Simulation summary

According to DFT-PBEsol, diffusion of the Ir self-interstitial along the Σ5 (310)[001] symmetric tilt grain boundary in CsCl-type IrAl (remark: not checked against measurements) has a migration barrier Em, [001] direction of 2.22 eV. According to rev-vdW-DF2, CH3C(O)CHC(CH2)O/CoSi2(111) (Si-terminated) has a shortest adsorbate-to-substrate C–Si bond distance of 2.00 angstrom, a shortest adsorbate-to-substrate O–Si bond distance of 1.78 angstrom, a shortest adsorbate-to-substrate O–Co bond distance of 2.08 angstrom, a longest C–C bond in the adsorbed species of 1.49 angstrom and a longest intra-adsorbate C-O bond length of 1.34 angstrom. According to RPBE, Fe at the Cu/β-Si3N4 coincidence phase boundary, (111) plane of Cu against (0001) plane of β-Si3N4 (one solute atom per 0.50 nm², matched at 9:1 surface cells, rotated by 0°, Si3N4 strained by -0.3% and -0.3%) (remark: the same calculation in r2SCAN missed its lab check; an idealized interface, with no sites tried inside the Si3N4; the conductor would break within itself first; the fracture surfaces are metastable; includes a transfer of charge that parted faces wouldn't have) has a Δ(2γ_int) per solute atom in the Rice-Wang model, solute on the Si3N4 fracture surface (negative = embrittling) of 0.32 eV. According to DFT-HSE06, rock-salt scandium monosulphide in #225 (r2SCAN structure) has a ρ₀λ figure of merit in the constant-mean-free-path approximation of 8.61 ×10⁻¹⁶ Ω m². At the r2SCAN ΔSCF on r2SCAN+rVV10 geometries level, an O atom (bonded to H and C; donating an H bond to O) of intact adsorbed EtCOOH on amorphous Al2O3 with a surface OH density of 7.2 nm⁻² (coverage 0.90 per nm²) (remark: not checked against measurements; one small patch, and a learned potential made the glass; the surface is metastable, as it has a lower form) shows a core-level O 1s binding-energy shift (relative to O bonded to H and C in gaseous EtCOOH) of -0.95 eV, an initial-state part of the O 1s shift (relative to O bonded to H and C in gaseous EtCOOH) of 0.35 eV and a final-state (screening) part of the O 1s shift (relative to O bonded to H and C in gaseous EtCOOH) of -1.30 eV. According to B2GP-PLYP-D3(BJ)//ωB97X-D3(BJ), gaseous AlH(NMe3) (name: hydrido(trimethylamine)aluminium) (remark: not checked against measurements; more diffuse functions might bind the anion more; the ion is at best metastable; a dipole-bound anion wouldn't show in this basis) has an EA_ad (anion is a loosely bound fragment complex) of -0.48 eV. At the HSE06-D3(BJ)//r2SCAN+rVV10 level, the reaction Si* + F* + Al(CH3)3(g) → Si(CH3)* + AlF(CH3)2(g) at a top Si atom (originally bonded to 3 O and 1 F) on α-cristobalite SiO2(101) with 4.9 F per nm² (1.63 nm² cell) (remark: not checked against measurements) shows a reaction energy of ligand uptake of -0.77 eV. According to scalar-relativistic r2SCAN, an isolated pair of neutral Na and Tl atoms (lowest electronic state found, positive if the Tl end is positive) has a dipole moment at R = 2 Å of -1.71 D, a dipole moment at R = 2.2 Å of -2.42 D, a dipole moment at R = 2.4 Å of -2.97 D, a dipole moment at R = 2.6 Å of -3.39 D and a dipole moment at R = 2.8 Å of -3.68 D. At the rev-vdW-DF2 on r2SCAN+rVV10 geometries level, the reaction Si-N + NH3 → Si-NH2 + H-N of one molecule with one Si-N bond in hydrogenated amorphous silicon carbonitride (a-SiCN:H, 21 at.% H, Si46N32C26H28 cell) (at one 1.86 Å bond picked as typical, with the attacked Si bonded to 2 N and 2 C, and the leaving N to 3 Si at angles of 117° and 128° to the bond) (remark: not checked against measurements; the glass is a bond-switching model; other bonds change too; this glass's gap and easiest reactions may be those of defects; counted from a lower form of the glass) shows an energy of the pre-reaction complex relative to the gas-phase molecule and the bare glass of -0.46 eV. At the B2GP-PLYP-D3(BJ)//ωB97X-D3(BJ) level, the gas-phase dissociative electron attachment e⁻ + Ru(CO)3(NMe3) → Ru(CO)2(NMe3)⁻ + CO (remark: not checked against measurements) shows a thermochemical threshold at 0 K of 1.00 eV. At the transition-state theory on r2SCAN+rVV10 level, the reaction Mo(PhEt)2 → C16H19Mo* + H* (by C-H scission; Mo(PhEt)2 = bis(ethylbenzene)molybdenum) at a full inhibitor layer of acetic acid (bound by AcOH → C2H3O* + O* + ½ H2; 3.9 per nm²) on clean Mo(110) (1.54 nm² cell, gas at 10 Pa) (remark: not checked against measurements; assumes that the H is carried off; with estimated vibrations) shows a log10 of the net turnover frequency in s⁻¹ at 150 °C, neglecting competing reactions of -17.4, a log10 of the net turnover frequency in s⁻¹ at 250 °C, neglecting competing reactions of -14.4 and a log10 of the net turnover frequency in s⁻¹ at 350 °C, neglecting competing reactions of -12.4. At the DFT-PBEsol level, a single Mo atom adsorbed on W(110) at a biaxial strain of −1.5% (remark: the same calculation in r2SCAN+rVV10 missed its lab check on metal adatoms) shows a ΔE_ads from the free atom (negative = exothermic) of -6.193 eV. According to HSE06 on r2SCAN geometries, an O atom (bonded to 3 In and 1 Zn at 2.01 to 2.27 Å) in amorphous In-Ga-Zn oxide (In:Ga:Zn = 2:1:1) (defect-free, quenched sample 4) (remark: such values missed their lab check; a learned potential made the glass) has a nuclear quadrupole coupling constant C_Q of ¹⁷O of 1.31 MHz. At the RPBE + harmonic transition-state theory on rescaled r2SCAN geometries and vibrations level, diffusion of interstitial C in platinum dialuminide in #225 (remark: not checked against measurements; a lower, broken-up form of the interstitial isn't counted) shows a log₁₀ D (D in m²/s) at 100 °C of -18.5, a log₁₀ D (D in m²/s) at 400 °C of -13.1, a log₁₀ D (D in m²/s) at 800 °C of -10.6, an Arrhenius activation energy Ea of diffusion at 400 °C of 0.91 eV and a log₁₀[D₀/(m² s⁻¹)] at 400 °C of -6.3. At the DFT-PBEsol level, the band of the Si-H stretch of SiH3 bonded to C (mixed with the Si-H stretch of SiH bonded to three C; the lower in wavenumber of 2 such; 2 modes per cell) at the reacting site after the step SiH4(g) → SiH3* + H* (at two bonded surface atoms (bare Si and bare C)) on (11-20)-oriented 4H-SiC with hydrogen surface termination outside the reaction site (1.1 nm² cell) (remark: not checked against measurements; the product may have lower forms) shows an IIR per cell (E ⊥ surface) of 57 km/mol. According to LAK on r2SCAN geometries, an O atom (bonded to 1 In, 1 Ga and 2 Zn; 3.59 Å from the defect) at interstitial H (charge -1; as a hydroxyl; nearest metals Zn at 2.5 Å, Ga at 2.6 Å, Zn at 2.6 Å, Ga at 2.8 Å and In at 2.8 Å) in a-InGaZnO4 obtained at a quenching rate of 270 K ps⁻¹ (remark: such values missed their lab check; a learned potential made the glass; it may ionize in a larger cell; metals trap two of the electrons, and in HSE06 such forms are almost never as stable as charge +1) has a nuclear quadrupole coupling constant C_Q of ¹⁷O of 3.61 MHz.